First-principles data

Crystal, Case, Theory, Result
interstitial C at the Σ5 (310)[001] symmetric tilt grain boundary in CsCl-type RuAl, "most stable site, one solute atom per 0.84 nm²", r2SCAN meta-GGA, d_min(C-Ru) at the C solute 1.96 Å; d_min(C-Al) at the C solute 2.44 Å; Bader charge of the C solute -0.85 e; volume of the Voronoi polyhedron around the C solute 10.3 Å³
C atom at the [1-100]-axis symmetric tilt grain boundary on the (11-24) plane of hcp Ru, "preferred segregation site, areal solute density 1/0.65 nm⁻²", r2SCAN meta-GGA, d_min(C-Ru) at the C solute 1.95 Å; Bader charge of the C solute -0.76 e; volume of the Voronoi polyhedron around the C solute 10.3 Å³